First-principles data

orthorhombic Ba-Ag-Al compound BaAg$_3$Al (Cmcm, #63) | DFT-r2SCAN | incompressibility 52 GPa
rhombohedral La-Y-Cu-Al compound LaY$_2$Cu$_2$Al$_7$ (R$\bar{3}$m, #166) | DFT-r2SCAN | incompressibility 92 GPa
tetragonal V-Ni compound V$_7$Ni (I4/mmm, #139) | DFT-r2SCAN | incompressibility 194 GPa
CrPd5Au2 (I4/mmm) | DFT-r2SCAN | incompressibility 170 GPa